Simulation summary

| formula | symmetry | system | method | remark | result |
|---|---|---|---|---|---|
| Sr6Nb2O11 | P1, #1 | - | r2SCAN | - | volume 15.4 Å³/atom |
| Cu2ZnO4 | Fd-3m, #227 | (111) surface, top layer a half layer of Cu, then O | r2SCAN | - | surface energy 1.87 J/m2 |
| Si2N2O | Cmc21 | Al on Si's site next to N on O's site | HSE06 | - | net spin moment (charge 0) 2 μB; net spin moment (charge -1) 1 μB; net spin moment (charge -2) 0 μB |
| HgCd2Se3 | Cc | Se on Hg's site | r²SCAN+rVV10 with HSE06 band edges | further charges may be stable | zero phonon line (electron capture at charge +1) 0.59 eV; relaxation energy (electron capture at charge +1) 0.48 eV; mean phonon energy (electron capture at charge +1) 18 meV; lower bound on the Huang Rhys factor (electron capture at charge +1) 26.9; classical barrier to nonradiative capture (electron capture at charge +1) 0.01 eV |